DFT results

crystal; symmetry; method; theoretical bandgap energy [eV]
K2RuOsP2; P-4m2, #115; DFT-HSE06; 0.00
AcUZrS6; P-31c, #163; DFT-HSE06; 2.51